Calculated properties

* surface reaction CHCHCHCHC(CH)O_ads → CHCHCHCHC(C)O_ads + H_ads on single-crystal Ir(211): r2SCAN+rVV10//rev-vdW-DF2 (remark: not checked against measurements) reaction energy (each species adsorbed separately) -0.16 eV
* one bismuth atom on an unsupported InSe monolayer with one selenium vacancy on the upper side: rev-vdW-DF2 on r2SCAN+rVV10 geometries (remark: the same calculation in r2SCAN+rVV10 missed its lab check) binding energy (at its deepest site, against the free atom, positive if bound) 2.49 eV, energy relative to an adatom on the pristine sheet (at its deepest site) -2.13 eV
* (CH₃)₃CN adlayer/MoSi₂(10-11) (hexagonal phase, Si-terminated), cell cross-section 1.78 nm^2: rev-vdW-DF2 (remark: the surface itself rearranges; at best metastable in rev-vdW-DF2; may be far too high, as forms that rebuild the surface were set aside) work function (5.1 per nm²) 2.75 eV, mean Bader charge per adsorbate (5.1 per nm²) -1.51 e
* B-tantala in C2/c, no. 15, Pb_Ta center: DD-RSH-CAM (remark: spin-orbit coupling matters here, and is left out; the carriers may be the host's own; a charge may not be stable; this method missed its lab check) transition level above valence band (+1/0) 1.11 eV, transition level below conduction band (+1/0) 4.54 eV
* 3C-silicon carbide, B_Si center, 3C polytype, charge 0, spin 1/2, about C3v symmetry, nucleus: C with 3 Si at 1.86 Å, with the most spin: r2SCAN on HSE06 geometries net spin on the atom (in its Voronoi cell) 0.569 electrons
* the gas-phase reaction GaH3(OH2) → GaH3 + H2O: ωB97M-V//PBE0-D3(BJ) (remark: this method missed its lab check) bond dissociation enthalpy at 298 K 47.1 kJ/mol, Gibbs energy of reaction at 298 K and 1 bar 14 kJ/mol, Gibbs energy of reaction at 500 K and 1 bar -8 kJ/mol, Gibbs energy of reaction at 700 K and 1 bar -30 kJ/mol
* hydroxylated monoclinic ZrO₂(-111) surface bearing 4.5 bridging OH/nm², after 4.5 OH/nm² were substituted by Cl, reaction OH(surface) + HCl(g) → Cl(surface) + H2O(g), 1.33 nm^2 surface supercell: r2SCAN+rVV10 (remark: not checked against measurements) mean reaction energy (from zero up to this coverage) -0.36 eV, mean reaction energy (from 3.0 per nm² up to this coverage) -0.10 eV
* amorphous SiO₂ with 4.1 OH/nm², reaction C2H5O* + H2 → EtOH + H* at a full inhibitor layer of ethanol (bound by EtOH + OH* → C2H5O* + H2O; 3.4 per nm²), simulation cell cross-section 1.45 nm²: ωB97M-V//r2SCAN+rVV10 (remark: r2SCAN+rVV10 missed its lab check on layers' densities and losses; one patch of a glass that a learned potential made; the slab has a lower form) reaction energy (from the separated reactants to the adsorbed products) 0.80 eV, reaction energy (from the separated reactants to the separated products) 1.31 eV, desorption energy of the gaseous product 0.51 eV
* F⁻ + CF₂OH⁺ ion-pair channel of gas-phase CF₃OH under electron impact, parent molecule: trifluoromethanol: B2GP-PLYP-D3(BJ)//ωB97X-D3(BJ) (remark: not checked against measurements) thermochemical threshold energy at 0 K 9.79 eV
* CH₃C(C)(CH₂)NH₂(a) → CH₃C(C)NH₂(a) + CH₂(a) on the cobalt (0001) surface: rev-vdW-DF2 C-C distance in the transition state (breaking bond) 2.03 Å, magnitude of the transition state's imaginary frequency (rigid slab) 276 cm-1, net Bader charge on the adsorbate in the transition state -0.88 e, zero-point correction to the forward barrier -0.07 eV
* a-InGaZnO (In:Ga:Zn = 3:1:1), Ga atom (bonded to 4 O; 2.58 Å from the defect) at interstitial H (charge -1; as H on metal; nearest metals In at 1.8 Å, In at 2.2 Å, Ga at 2.6 Å, In at 2.8 Å and In at 3.4 Å): r2SCAN meta-GGA (remark: such values missed their lab check; a learned potential made the glass; usually not the lowest form at this charge; includes a lasting rearrangement of the glass) quadrupole coupling C_Q of ⁷¹Ga 15.6 MHz, field-gradient asymmetry η 0.35
* tantalum monocarbide in Fm-3m, no. 225, nitrogen atoms randomly occupying carbon lattice sites, 24% of C sites, equivalent to 12.0 per 100 total lattice sites: LDA on PBEsol geometries density of states at the Fermi level 0.34 states/(eV atom)